* O vacancy with 2 added H near the a-SiO2/a-InGaZnO4 interface (model 2), 1.8 Å into the amorphous SiO2 from interface 2: HISS (remark: one site in one model; not checked against measurements) −ΔE for the capture of 2 free H atoms, with q = +2 before and after capture 5.03 eV, −ΔE for the capture of 2 free H atoms, with q = +1 before and after capture 4.01 eV, −ΔE for the capture of 2 free H atoms, with q = 0 before and after capture 4.89 eV, total binding energy with respect to 2 isolated H atoms (positive = stable), Fermi level at the a-InGaZnO4 conduction band edge 4.89 eV